With r²SCAN, we obtain for an extra C atom in amorphous Ta4N5 (mean over cells, at the most stable site) (remark: a learned potential made the glass) a distance from C to the nearest host atom of 2.05 Å and a coordination number of C of 5.
With r²SCAN, we obtain for an added carbon atom in amorphous Ti₄₂Si₈N₅₀ (mean over cells, at the highest saddle of the easiest endless path) (remark: a learned potential made the glass) a distance from C to the nearest host atom of 1.73 Å and a coordination number of C of 4.